Calculated properties

According to LDA, SrCaSi (P42/mmc) has an energy of formation of -0.4 eV/atom. According to PBEsol, trigonal Al2Cu2ScCa (#164) has a phonon-limited resistivity at 300 K of 19 μΩ cm. At the r²SCAN level, monoclinic Ga3InP2Sb2 (#6) shows a lattice constant a of 6.808 Å, a lattice constant b of 4.133 Å, a lattice constant c of 7.287 Å, a density of 5.097 g/cm³, a mean distance to the nearest neighbour of 2.480 Å and a β of the conventional cell of 90.34 °. At the MS-PBEl level, MgK2ZnF6 (Fm-3m) shows an energy of formation of -2.8 eV/atom.